Computed values

compound; symmetry; case; functional; cleavage energy E_cl [J m⁻²]
Ta₂ZnS₄; P-3m1; ultrathin sheet, 2 ML; PBE+D3(BJ); 0.58
TiOCl; Pmmn; sheet, 1 layer; rev-vdW-DF2; 0.22
PbSeO₃; P2₁/m; ultrathin sheet, 2 ML; rVV10; 0.96
PtSeTe; P3m1; sheet, 2 layers; r2SCAN+D3(BJ)-ATM; 0.47